Simulation summary

Compound; System; Theory; Deformation energy of the surface [eV]; Deformation energy of the adsorbate [eV]; Interaction energy of the deformed adsorbate and surface [eV]; Nonlocal dispersion term of the adsorption energy [eV]; Zero-point energy change on adsorption [eV]; Highest harmonic wavenumber of the adsorbate [cm-1]
XeF2 adsorbate on F-modified α-cristobalite SiO2(101) (F: 4.9 nm⁻²); molecularly adsorbed at 0.61 per nm²; r2SCAN+rVV10; 0.03; 0.01; -0.42; -0.16; 0.01; 548